Computed values

BiSnIn$_{2}$Au in P3m1, No. 156 / TM / DOS within ~0.2 eV of E$_{F}$: 0.484 states/eV per atom